Computed values

At the BEEF-vdW level, hexagonal triuranium octoxide shows a largest atomic spin magnetic moment of 0.735 Bohr magnetons.
At the SG4 level, monoclinic Ir₅Ni (Pm) (under 4 GPa pressure) shows a near-Fermi-level density of states (DOS, window half-width ≈ 0.2 eV) of 1.309 states/eV per atom.
At the r2SCAN level, Tl3GaAlSb5 (Imm2) (+1.6% biaxial strain in the (010) plane) shows a computed energy gap of 0.0 eV.
At the PBEsol level, orthorhombic VPd₂ (Immm) (+2% equibiaxial strain in (010)) shows a computed energy gap of 0.0 eV.